Q: What does DFT (r2SCAN) give for an O atom (bonded to 2 In and 1 Ga; 3.43 Å from the defect) at an O vacancy holding one H (charge -1; as H on metal; the missing O was bonded to 2 Ga and 1 Zn; nearest metals In at 2.0 Å, In at 2.1 Å, In at 2.4 Å, Ga at 2.8 Å and Ga at 3.5 Å) in amorphous InGaZnO4 (remark: not checked against measurements; a learned potential made the glass; it may ionize in a larger cell; metals trap two of the electrons, and in HSE06 such forms are almost never as stable as charge +1; without the cell's charged background, about 0.2 eV higher per unit of positive charge; with the core hole its sign may differ)?
A: The initial-state O 1s core-level binding energy shift relative to the O average in the defect-free film is -0.18 eV and the O 1s binding energy shift in the initial-state approximation, relative to the same atom without the defect is -0.11 eV.